Compound	Symmetry	Method	Result
rhombohedral ordered Cs₀.₅K₀.₃₇₅Na₀.₁₂₅Br	R3̄m	r2SCAN+rVV10	dNN(Na–Br) 3.15 Å; dNN(K–Br) 3.27 Å; dNN(Cs–Br) 3.54 Å
ZrV3B4	Pmm2	r2SCAN	dNN(B–B) 1.75 Å; dNN(V–B) 2.21 Å; dNN(Zr–B) 2.44 Å
CaZr2Ir3	P4/mmm	r2SCAN	dNN(Zr–Ir) 2.73 Å; dNN(Ca–Ir) 3.13 Å
Nb4V2In3C3	C2/c	r2SCAN	dNN(V–C) 2.05 Å; dNN(Nb–C) 2.16 Å; dNN(Nb–In) 2.99 Å
orthorhombic Nb₁₂AuAl₃	Pmmm	r2SCAN	dNN(Nb–Nb) 2.54 Å; dNN(Nb–Al) 2.88 Å; dNN(Nb–Au) 2.90 Å
orthorhombic Sr₂PtAuGa₄	Amm2	r2SCAN	dNN(Pt–Ga) 2.59 Å; dNN(Au–Ga) 2.65 Å; dNN(Sr–Pt) 3.14 Å; dNN(Sr–Au) 3.17 Å
monoclinic C₁₀H₅Cl₄NS₂	P2₁	r2SCAN+rVV10	dNN(C–H) 1.08 Å; dNN(C–N) 1.31 Å; dNN(C–C) 1.38 Å; dNN(C–S) 1.69 Å; dNN(C–Cl) 1.74 Å
tetragonal Mo₂Rh₉Zn	P4/mmm	r2SCAN	dNN(Mo–Rh) 2.61 Å; dNN(Rh–Rh) 2.68 Å; dNN(Rh–Zn) 2.70 Å
orthorhombic Ba₂PtCuAl₄	Amm2	r2SCAN	dNN(Cu–Al) 2.50 Å; dNN(Pt–Al) 2.55 Å; dNN(Ba–Pt) 3.31 Å; dNN(Ba–Cu) 3.34 Å
trigonal Cs₃Li₂CeBr₈	P3̄m1	r2SCAN+U	dNN(Li–Br) 2.34 Å; dNN(Ce–Br) 2.89 Å; dNN(Cs–Br) 3.38 Å
triclinic KCu₂SnF₈	P1̄	r2SCAN	dNN(Cu–F) 1.94 Å; dNN(Sn–F) 1.97 Å; dNN(K–F) 2.68 Å
orthorhombic ZrSeS	Pmn2₁	r2SCAN+rVV10	dNN(Zr–S) 2.56 Å; dNN(Zr–Se) 2.68 Å
orthorhombic Ca₃AtCl₅	Cmmm	r2SCAN+rVV10	dNN(Ca–Cl) 2.69 Å; dNN(Ca–At) 3.08 Å
NaLi6TaO6	R-3m	r2SCAN	dNN(Li–O) 1.91 Å; dNN(Ta–O) 2.01 Å; dNN(Na–Li) 2.92 Å
triclinic AgCu₅F₁₂	P1̄	r2SCAN+U	dNN(Cu–F) 1.89 Å; dNN(Ag–F) 2.07 Å
FeNiGe	P21/m	r2SCAN	dNN(Ni–Ge) 2.37 Å; dNN(Fe–Ge) 2.48 Å
tetragonal Zr₂Mn₂Ge₂C	I4/mmm	r2SCAN	dNN(Mn–C) 1.97 Å; dNN(Zr–C) 2.32 Å; dNN(Mn–Ge) 2.71 Å
trigonal K₃Li₂PtF₉	P3̄m1	r2SCAN	dNN(Li–F) 1.83 Å; dNN(Pt–F) 1.94 Å; dNN(K–F) 2.70 Å
cubic NiRhCuSn	F4̄3m	r2SCAN	dNN(Ni–Sn) 2.62 Å; dNN(Rh–Cu) 2.62 Å
Ba2CeSnO6	Fm-3m	r2SCAN	dNN(Sn–O) 2.07 Å; dNN(Ce–O) 2.22 Å; dNN(Ba–O) 3.03 Å
orthorhombic BaBeBr₄	Pnna	r2SCAN+rVV10	dNN(Be–Br) 2.18 Å; dNN(Ba–Br) 3.30 Å
tetragonal Ba₂SrMg₃	P4/mmm	r2SCAN	dNN(Sr–Mg) 3.63 Å; dNN(Ba–Mg) 3.78 Å
orthorhombic La₂CoIr	Amm2	r2SCAN	dNN(Co–Ir) 2.60 Å; dNN(La–Ir) 2.99 Å; dNN(La–Co) 3.01 Å
tetragonal Na₂BaNp₂O₇	I4/mmm	r2SCAN	dNN(Np–O) 1.98 Å; dNN(Na–O) 2.31 Å; dNN(Ba–O) 2.94 Å
RaGa2GeSe6	P1	r2SCAN+rVV10	dNN(Ge–Se) 2.35 Å; dNN(Ga–Se) 2.37 Å; dNN(Ra–Se) 3.60 Å
rhombohedral Rb₄Dy₃NpS₈	R3̄m	r2SCAN+rVV10	dNN(Dy–S) 2.76 Å; dNN(Np–S) 2.81 Å; dNN(Rb–S) 3.27 Å
monoclinic Li₃Ni₂RuO₆	C2/m	r2SCAN+U	dNN(Ru–O) 1.96 Å; dNN(Ni–O) 2.06 Å; dNN(Li–O) 2.10 Å
TiNi5Al4	P4/mmm	r2SCAN	dNN(Ni–Al) 2.46 Å; dNN(Ti–Ni) 2.63 Å
monoclinic Hf₂NbN₃	C2/m	r2SCAN	dNN(Hf–N) 2.22 Å; dNN(Nb–N) 2.27 Å
tetragonal Pd₄P	I4₁/a	r2SCAN	dNN(Pd–P) 2.33 Å
rhombohedral Sr₂EuV₂O₈	R3̄m	r2SCAN	dNN(V–O) 1.69 Å; dNN(Sr–O) 2.39 Å; dNN(Eu–O) 2.58 Å
monoclinic GaSe₂	Pm	r2SCAN+rVV10	dNN(Ga–Se) 2.36 Å; dNN(Se–Se) 2.37 Å